Simulation summary

Within LAK on r2SCAN geometries, an In atom (neighbours O at 2.10, 2.14, 2.16, 2.21, 2.32 and 2.33 Å; nearest metal In at 3.09 Å; 4.49 Å from the defect) at an O vacancy holding two H (charge +1; as two H on metals; the missing O was bonded to 2 In and 2 Zn; nearest metals In at 2.0 Å, In at 2.2 Å, Zn at 2.2 Å, Zn at 2.3 Å and Ga at 3.4 Å) in a-InGaZnO<sub>4</sub> (low density, 5.24 g/cc) (remark: a learned potential made the glass; the isotropic part lacks core polarization; this form is never the stable one in HSE06) is found to have an isotropic ¹¹⁵In hyperfine coupling of -38.4 MHz, a principal ¹¹⁵In hyperfine value (smallest in size) of -30.5 MHz, a principal ¹¹⁵In hyperfine value (middle in size) of -41.5 MHz and a principal ¹¹⁵In hyperfine value (largest in size) of -43.1 MHz.